Computed values

Q: What does HSE06 + SOC give for p-type carriers in ZrOsSi (space group Pnma, No. 62)?
A: The highest power factor over relaxation time (with a coefficient of at least 100 microvolt per K, 300 K) is 4.0 ×10¹⁰ W/(m K² s) and the highest power factor over relaxation time (with a coefficient of at least 100 microvolt per K, 600 K) is 27 ×10¹⁰ W/(m K² s).

Task: estimate the r2SCAN + SOC result for p-type carriers in CuP3O8 (space group C2/m, No. 12) (remark: The holes are so heavy that they may hop rather than move in bands, which the calculation assumes).
Answer: highest power factor over relaxation time (300 K) 4.8 ×10¹⁰ W/(m K² s), highest power factor over relaxation time (600 K) 3.2 ×10¹⁰ W/(m K² s) and highest power factor over relaxation time (900 K) 2.4 ×10¹⁰ W/(m K² s)

Q: What does r2SCAN + SOC give for p-type carriers in tetragonal scheelite bismuth vanadate?
A: The highest power factor over relaxation time (300 K) is 32 ×10¹⁰ W/(m K² s), the highest power factor over relaxation time (600 K) is 54 ×10¹⁰ W/(m K² s) and the highest power factor over relaxation time (900 K) is 62 ×10¹⁰ W/(m K² s).

Task: estimate the HSE06 + SOC result for electron transport in Sr2Sn (space group Pnma, No. 62).
Answer: highest power factor over relaxation time (with a coefficient of at least 100 microvolt per K, 300 K) 3.4 ×10¹⁰ W/(m K² s)

Task: estimate the r2SCAN + SOC result for p-type carriers in ordered GeTe0.25Se0.75 (space group R3m, No. 160) (remark: The undoped crystal's own electrons and holes change the coefficient by 10 μV/K or more up to 10¹⁸ per cm³ at 300 K, up to 10¹⁹ at 600 K and up to 10²⁰ at 900 K, and the second set's often at heavier doping and lower temperature too. Those values hang on the gap, and on giving electrons and holes the same relaxation time. r2SCAN usually makes a gap too narrow. HSE06 gives these bands a gap of 0.21 eV).
Answer: highest power factor over relaxation time (300 K) 13 ×10¹⁰ W/(m K² s), highest power factor over relaxation time (600 K) 37 ×10¹⁰ W/(m K² s) and highest power factor over relaxation time (900 K) 60 ×10¹⁰ W/(m K² s)

Q: What does HSE06 + SOC give for p-type carriers in Ba2Sr(AsO4)2 (space group R-3m, No. 166)?
A: The highest power factor over relaxation time (300 K) is 13 ×10¹⁰ W/(m K² s), the highest power factor over relaxation time (600 K) is 20 ×10¹⁰ W/(m K² s) and the highest power factor over relaxation time (900 K) is 20 ×10¹⁰ W/(m K² s).

Task: estimate the HSE06 + SOC result for p-type carriers in MgSnAsP (space group I2_12_12_1, No. 24).
Answer: highest power factor over relaxation time (300 K) 11 ×10¹⁰ W/(m K² s), highest power factor over relaxation time (600 K) 37 ×10¹⁰ W/(m K² s) and highest power factor over relaxation time (900 K) 64 ×10¹⁰ W/(m K² s)

Q: What does HSE06 + SOC give for p-type carriers in eitelite Na2Mg(CO3)2 (remark: The holes are so heavy that they may hop rather than move in bands, which the calculation assumes)?
A: The highest power factor over relaxation time (300 K) is 5.5 ×10¹⁰ W/(m K² s), the highest power factor over relaxation time (600 K) is 4.1 ×10¹⁰ W/(m K² s) and the highest power factor over relaxation time (900 K) is 3.2 ×10¹⁰ W/(m K² s).

Task: estimate the HSE06 + SOC result for electron transport in orthorhombic calcium metagermanate perovskite.
Answer: highest power factor over relaxation time (300 K) 2.8 ×10¹⁰ W/(m K² s), highest power factor over relaxation time (600 K) 7.9 ×10¹⁰ W/(m K² s) and highest power factor over relaxation time (900 K) 14 ×10¹⁰ W/(m K² s)

Task: estimate the r2SCAN + SOC result for p-type carriers in CuInGeSe4 (space group I-4, No. 82) (remark: The undoped crystal's own electrons and holes change the coefficient by 10 μV/K or more up to 10¹⁸ per cm³ at 900 K, and the second set's often at heavier doping and lower temperature too. Those values hang on the gap, and on giving electrons and holes the same relaxation time. r2SCAN usually makes a gap too narrow. HSE06 gives these bands a gap of 1.64 eV).
Answer: highest power factor over relaxation time (300 K) 17 ×10¹⁰ W/(m K² s), highest power factor over relaxation time (600 K) 41 ×10¹⁰ W/(m K² s) and highest power factor over relaxation time (900 K) 52 ×10¹⁰ W/(m K² s)

Q: What does HSE06 + SOC give for holes in LuOI (space group P4/nmm)?
A: The highest power factor over relaxation time (300 K) is 47 ×10¹⁰ W/(m K² s), the highest power factor over relaxation time (600 K) is 93 ×10¹⁰ W/(m K² s) and the highest power factor over relaxation time (900 K) is 130 ×10¹⁰ W/(m K² s).

Q: What does HSE06 + SOC give for holes in MgHg2Se3 (space group Imm2)?
A: The highest power factor over relaxation time (300 K) is 8.5 ×10¹⁰ W/(m K² s), the highest power factor over relaxation time (600 K) is 26 ×10¹⁰ W/(m K² s) and the highest power factor over relaxation time (900 K) is 48 ×10¹⁰ W/(m K² s).